First-principles data

## Σ25 (534)[11-2] symmetric tilt grain boundary in bcc Ta
r2SCAN meta-GGA results
min. Ta-Ta interatomic distance, d_min: 2.56 Å